DFT results

With r2SCAN, we obtain for Th3P4 (I-43d) a hole Fröhlich coupling constant of 0.43 and a dimensionless Fröhlich coupling strength for conduction electrons of 0.27.
With r2SCAN, we obtain for Tb(HCO2)3 (R3m) a high-frequency relative permittivity of 2.97, an ε_ionic of 4.13, a refractive index n of 1.72, a birefringence of 0.014, a below-bandgap Fresnel reflectance of 0.070 and an optical polarizability of 11.7 Å³ per formula unit.